crystal  space group  case  functional  remark  result
NbRh2Al  P4/mmm, tetragonal  -  OFR2  -  density of states within about 0.2 eV of the Fermi level 0.528 states/eV per atom; mean Fermi velocity 5.799 10⁵ m/s
SnSi4GeC4  Cm, monoclinic  -  DFT-PBEsol  -  density of states within about 0.2 eV of the Fermi level 0.088 states/eV per atom
HfTiPd2W2  Imm2, orthorhombic  under uniaxial strain of +0.75% in the [010] direction  rev-vdW-DF2  -  density of states within about 0.2 eV of the Fermi level 1.086 states/eV per atom; energy relative to the unstrained cell 0.864 meV/atom; uniaxial stress, positive in tension 1.891 GPa
La2SnN  R-3m, rhombohedral  -  rev-vdW-DF2  -  density of states within about 0.2 eV of the Fermi level 0.364 states/eV per atom; mean Fermi velocity 5.442 10⁵ m/s
GeSiC  P3m1, trigonal  under uniaxial strain of -3% in the [0001] direction  r²SCAN+SOC  -  density of states within about 0.2 eV of the Fermi level 0.164 states/eV per atom; uniaxial stress, positive in tension -7.872 GPa
ZrMoN  P4/nmm, tetragonal  under uniaxial strain of -0.5% in the [110] direction  DFT-HSE06  -  density of states within about 0.2 eV of the Fermi level 0.320 states/eV per atom
TaNi2Si2  I4/mmm  on the lattice of HfNi2Si2  HSEsol  -  density of states within about 0.2 eV of the Fermi level 0.287 states/eV per atom
In3AlN3As  P3m1, trigonal  -  HISS  -  density of states within about 0.2 eV of the Fermi level 0.041 states/eV per atom
NbTaAl6  P4/mmm, tetragonal  -  vdW-DF-cx  doubtful: the average over energy may be far from the value at the Fermi level itself, and can even change the other way  density of states within about 0.2 eV of the Fermi level 0.141 states/eV per atom
MgPd5Te  P4/mmm, tetragonal  -  LAK  -  density of states within about 0.2 eV of the Fermi level 0.312 states/eV per atom
FeIr4Ge3  P4/mmm  -  HSEsol  -  density of states within about 0.2 eV of the Fermi level 0.457 states/eV per atom; spin polarisation near the Fermi level -12.17 %; largest spin moment on one atom 3.497 μB
Sc4AsSb2Bi  P2/m, monoclinic  biaxial ε∥ = -3.6%, (001) plane  OFR2  -  density of states within about 0.2 eV of the Fermi level 0.180 states/eV per atom